crystal & space group & system & method & Bader charge of the Ru atom in charge state +3 [e] & Bader charge of the Ru atom in charge state +2 [e] & Bader charge of the Ru atom in charge state +1 [e] & Bader charge of the Ru atom in charge state 0 [e] \\
\hline
B1 lead sulfide & - & Ru$_{\mathrm{Pb}}$ center & r²SCAN+rVV10 & 1.03 & 0.96 & 0.87 & 0.69 \\
cubic scandium oxide & Ia$\bar{3}$ & Ru$_{\mathrm{i}}$ center & r2SCAN & 1.33 & 0.96 & 0.60 & 0.23 \\